Compound; Space group; System; Functional; Remark; Result
low-density non-crystalline InGaZnO4 (mass density 5.24 g/cm³); -; O atom (neighbours Ga at 1.83 Å (which has 4 O), Ga at 1.89 Å (5 O), Ga at 1.95 Å (5 O)), pristine, quenched model 1, 1 eV broadening, energies calibrated against the measured ZnO peak; LAK with a full core hole on r2SCAN geometries; "not checked against measurements; a learned potential made the glass"; "absolute height of the 1st of 3 peaks in the oxygen K-edge absorption spectrum 1.21 Mb; σ_peak (O K-edge, 2nd of 3 peaks) 0.76 Mb; O K-edge XANES intensity at the top of peak 3 of 3 (as a cross section) 0.74 Mb"
(101) face of alpha-cristobalite SiO2 carrying 4.9 hydroxyls per square nanometre as single silanols; -; "N atom (in C6H19GaN3; bonded to 2 C and Ga) of reacted Ga(NMe2)3 (turned into C6H19GaN3 (with H from the slab, on O)), θ = 0.61 nm⁻²"; r2SCAN ΔSCF on r2SCAN+rVV10 geometries; "its lab check passed, but had no case like this; other products may be lower"; N 1s BE (vs. E_vac of the adsorbate-free surface, one-point calibration to experiment) 403.54 eV
ZrF4 (β polymorph), (100) surface; -; reaction Zr* + 4 F* + 4 Zn(C2H5)2(g) → Zr vacancy + Zr(C2H5)4(g) + 4 ZnF(C2H5)(g) at a top Zr atom (originally bonded to 6 F), 1.54 nm² surface cell; ωB97M-V//r2SCAN+rVV10; r2SCAN+rVV10 missed its lab check on which materials etch; overall reaction energy per removed atom 8.63 eV
amorphous HfO2 with 6.7 OH per nm²; -; 1,2-ethanedithiol adsorbed, 1.19 nm² cell; HSE06-D3(BJ)//r2SCAN+rVV10; "not checked against measurements; one patch of a glass that a learned potential made"; molecular ΔE_ads (negative for binding) -1.38 eV
diamond cubic Si; Fd-3m, no. 227; fluorine interstitial defect paired with a hydrogen interstitial defect (F_i–H_i), ground-state configuration in each charge state; r²SCAN; -; "V_rel (q = 0) 15.3 Å3; dE_f/dε for biaxial strain in the (001) plane, tension positive, q = 0 -117 meV/%; strain derivative of the defect formation energy for uniaxial stress along [110] (tensile strain positive), charge state 0, minimum over defect orientations -95 meV/%; dE_f/dε for uniaxial stress ∥ [110] (ε > 0 in tension, q = 0, max. over orientations) -15 meV/%"
beta-Si3N4; -; substitutional osmium on the silicon site (OsSi), ground-state configuration in each charge state; HSE06; "the supercell may bias an open shell's anisotropy; not checked against measurements"; "∂E^f/∂ε_biax, (001) plane, tensile ε > 0, q = -1, EF = VBM -176 meV/%; dE_f/dε for uniaxial stress ∥ [100] (ε > 0 in tension, q = -1, EF = E_VBM, min. over orientations) -198 meV/%; maximum strain derivative of the defect formation energy over orientations, uniaxial tension along [100], charge state -1, Fermi level at the VBM 28 meV/%"
bare Mo(110) surface; -; ordered monolayer of the thiol C11H24S (R-SH → RS* + ½ H2, R = undecyl); BEEF-vdW on rev-vdW-DF2 geometries; "not checked against measurements; a small difference, which magnifies errors"; "ΔE_rxn per additional molecule for a coverage change from 3.58 to 4.09 nm⁻² (exothermic if negative) -2.3 eV; ΔE_rxn per additional molecule for a coverage change from 4.09 to 4.77 nm⁻² (exothermic if negative) -2.6 eV"
formation of Rh(CH3C(O)CHC(CH2)O)(acac)2* + H* from Rh(acac)3* on Rh(211); -; acac: acetylacetonate; RPBE//rev-vdW-DF2; this method puts whole depositions too far uphill; reaction energy at infinite separation of the adsorbed species -0.10 eV